First-principles data

[GGA-PBEsol] Fe7Ni2 (P-3m1, trigonal) (remark: without LO-TO splitting): highest Γ-point phonon frequency = 279 cm⁻¹
[PET-OMAD-S (machine-learned potential)] Ba3Mg4La (P4/mmm, tetragonal) (remark: without LO-TO splitting): highest Γ-point phonon frequency = 189 cm⁻¹
[GGA-PBEsol] RbInP (C2/m, monoclinic) (remark: without LO-TO splitting): highest Γ-point phonon frequency = 264 cm⁻¹
[GGA-PBEsol] Ca2Pd2Cu (Fdd2, orthorhombic) (remark: without LO-TO splitting): highest Γ-point phonon frequency = 251 cm⁻¹